First-principles data

Ru(0001)-(2×2) with 0.25 ML of O in hcp sites, surface Ru atom (bonded to H, O and 9 Ru; 1.2 Å below the adsorbate-free surface's top heavy atom; one of 2 alike) beside reacted SiH2I2 (split into HISi (on O and Ru), H (on Ru) and I (on Ru)), adsorbed at a surface density of 0.99 × 10¹⁴ per cm²
functional: r2SCAN ΔSCF on r2SCAN+rVV10 geometries
remark: its lab check passed, but had no case like this; other products may be lower
core-level Ru 3d5/2 binding energy (from the Fermi level, calibrated to one measured line): 280.02 eV
core-level Ru 3d5/2 binding-energy shift (relative to the substrate's own line): 0.02 eV
initial-state part of the Ru 3d5/2 shift (relative to the substrate's own line): 0.12 eV
final-state (screening) part of the Ru 3d5/2 shift (relative to the substrate's own line): -0.10 eV

bare RuAl(110), surface Ru atom (bonded to 6 Al and 4 Ru, and to C of the adsorbate; 0.1 Å above the adsorbate-free surface's top heavy atom) beside intact adsorbed Mo(CO)6, coverage 1.00 per nm²
functional: PBEsol ΔSCF on r2SCAN+rVV10 geometries
remark: its lab check passed, but had no case like this; its calibration, in a metal, may not carry over; at best metastable, as a reacted form is lower
core-level Ru 3d5/2 binding energy (from the Fermi level, calibrated to one measured line): 279.17 eV